Computed values

Calculations on RbLi2CrO4 in I-42m (no spin) with vdW-DF-cx (remark: doubtful: it includes the strain energy of another functional's geometry) yield an energy relative to the ferromagnetic start of 247.5 meV per Cr atom.

Calculations on PdCrSe4 in P2/m (spins alternating (001) planes) with r2SCAN+rVV10 (remark: doubtful: it includes the strain energy of another functional's geometry) yield an energy relative to the ferromagnetic start of 0.83 meV per Cr atom.

With LAK, we obtain for CrAl2 in Pnma (no spin) (remark: doubtful: it includes the strain energy of another functional's geometry) an energy relative to the ferromagnetic start of 418.4 meV per Cr atom.

With AM05, we obtain for Rb2CrCl2Br2 in I4/mmm (no spin) (remark: doubtful: it includes the strain energy of another functional's geometry) an energy relative to the ferromagnetic start of 2052 meV per Cr atom.

Calculations on Hf3Cr2In3 in Immm (spins alternating (110) planes) with HSE06 (remark: doubtful: it includes the strain energy of another functional's geometry) yield an energy relative to the ferromagnetic start of -97.44 meV per Cr atom.

With PBEsol, we obtain for layered LiCrO2 (no spin) an energy relative to the ferromagnetic start of 572.5 meV per Cr atom.

With rev-vdW-DF2, we obtain for W2CrTe4Se2 in P3m1 (spins alternating (10-10) planes) (remark: doubtful: the cells may differ in a second way, such as a distortion that only some of them made, so their differences needn't come from the stated change) an energy relative to the ferromagnetic start of -269.3 meV per Cr atom.

With WC, we obtain for Sr2Cr3As2O2 in I4/mmm (no spin) (remark: doubtful: it includes the strain energy of another functional's geometry) an energy relative to the ferromagnetic start of 360.4 meV per Cr atom.

With LDA (VWN), we obtain for CrPt9Ag2 in P4/mmm (no spin) (remark: doubtful: it includes the strain energy of another functional's geometry) an energy relative to the ferromagnetic start of 172.9 meV per Cr atom.

Calculations on CsRbMgCrH6 in P3m1 (spins alternating (10-11) planes) with HSE06 (remark: doubtful: it includes the strain energy of another functional's geometry) yield an energy relative to the ferromagnetic start of -3.89 meV per Cr atom.

With vdW-DF-C09, we obtain for Cr2GaN in R3m (spins alternating (11-20) planes) (remark: doubtful: it includes the strain energy of another functional's geometry) an energy relative to the ferromagnetic start of -37.36 meV per Cr atom.

With r2SCAN+SOC, we obtain for Cs2CrClBr5 in I4mm (spins alternating (110) planes) (remark: doubtful: it includes the strain energy of another functional's geometry) an energy relative to the ferromagnetic start of 19.30 meV per Cr atom.

With HSE06, we obtain for Sr2CrNbO6 in Fm-3m (spins alternating (111) planes) (remark: doubtful: it includes the strain energy of another functional's geometry) an energy relative to the ferromagnetic start of -14.93 meV per Cr atom.

With WC, we obtain for β-CrPO4 (spins alternating (110) planes) (remark: doubtful: it includes the strain energy of another functional's geometry) an energy relative to the ferromagnetic start of -5.62 meV per Cr atom.

Calculations on Cr5Al2CN2 in R-3m (spins alternating (11-20) planes) with GAM (remark: doubtful: it includes the strain energy of another functional's geometry) yield an energy relative to the ferromagnetic start of -29.63 meV per Cr atom.

With HSE06, we obtain for CrZn3 in I4/mmm (spins alternating (001) planes) (remark: doubtful: it includes the strain energy of another functional's geometry) an energy relative to the ferromagnetic start of 67.82 meV per Cr atom.